{"compound": "Na₃Lu₅Au₂O₁₀", "space_group": "No. 166", "system": "gap: HSE06, wavelength: 589, thickness: 500", "method": "DFT (r2SCAN)", "calculated Kane energy parameter of the lowest vertical band-to-band transition [eV]": 5.10}
{"compound": "PdCl3", "space_group": "C2/c", "system": "gap: HSE06, wavelength: 589, thickness: 500", "method": "r2SCAN+rVV10", "calculated Kane energy parameter of the lowest vertical band-to-band transition [eV]": 0.46}
{"compound": "MgZnSi₂P₄", "space_group": "No. 7", "system": "gap: HSE06, wavelength: 589, thickness: 500", "method": "DFT (r2SCAN)", "calculated Kane energy parameter of the lowest vertical band-to-band transition [eV]": 0.26}
{"compound": "Sr2Cd2P2Te", "space_group": "R-3m", "system": "gap: HSE06, wavelength: 589, thickness: 500", "method": "r2SCAN+rVV10", "calculated Kane energy parameter of the lowest vertical band-to-band transition [eV]": 0.00}